reconstructed amorphous Al2O3 with F, one impact of a neutral 25 eV Ar atom, incident along the normal, on a line that passes 0.41 Å from Al 1.6 Å below the top and 1.94 Å from O 0.8 Å below the top, slab at 0 K, at the moment of the greatest force on the projectile / PBEsol on r2SCAN geometries (remark: not checked against measurements; one trajectory, not a mean; a learned potential made the glass) / relative potential energy (reference: substrate at rest, projectile far from the surface): 13.13 eV
amorphous oxide of In and Zn in the atomic ratio 2:1, In atom (with a share of the trapped electrons; neighbours O at 2.13, 2.15, 2.25 and 2.25 Å; nearest metal In at 2.81 Å; 1.94 Å from the defect) at an O vacancy holding one H (charge -1; as H on metal; the missing O was bonded to 3 In and 1 Zn; nearest metals In at 1.9 Å, In at 2.1 Å, In at 2.6 Å, Zn at 2.7 Å and In at 2.9 Å) / DFT-r2SCAN (remark: such values missed their lab check, which had only other elements; a learned potential made the glass; it may ionize in a larger cell; metals trap two of the electrons, and in HSE06 such forms are almost never as stable as charge +1) / ¹¹⁵In quadrupole coupling C_Q (eQV_zz/h): -194 MHz / asymmetry parameter η of the electric field gradient tensor: 0.79
HfO2/Si(001), Si dangling bond (backed by two Si and one O) with added OH (charge 0; 0.4 Å into the amorphous HfO2 from the interface; nearest its centre are O at 0.5 Å, H at 1.0 Å and Si at 1.3 Å) in a stack / PBEsol on HSE06 geometries (remark: atoms' shifts narrowly missed their lab check; one small model of the interface) / initial-state shift in the 4f binding energy of one hafnium atom caused by the defect centered 3.4 Å away: -0.07 eV / defect-induced ΔE_B(O 1s) (initial state, averaged over 2 atoms 3.5 Å from the defect center): 0.00 eV / initial-state shift in the 4f binding energy of one hafnium atom caused by the defect centered 3.7 Å away: -0.04 eV / defect-induced chemical shift of the oxygen 1s binding energy (initial state, one atom, lower-valued of 2 environments at 3.7 Å from the defect centre): -0.11 eV / defect-induced initial-state O 1s binding-energy shift for one atom 3.7 Å from the defect center (higher-valued of 2 site types at that distance): 0.00 eV / initial-state shift in the 2p binding energy of one silicon atom caused by the defect centered 3.7 Å away: -0.25 eV
bare (111)-oriented aluminum surface, N atom (bonded to 2 C and Zr, and to Al of the surface; one of 2 alike) of intact adsorbed ZrCp(NMe2)3, coverage 0.91 per nm² / r2SCAN ΔSCF on r2SCAN+rVV10 geometries (remark: its lab check passed, but had no case like this; partly dissociated, with a bond stretched by over 18%) / N 1s binding energy (referenced to the Fermi level, calibrated to one measured line): 398.60 eV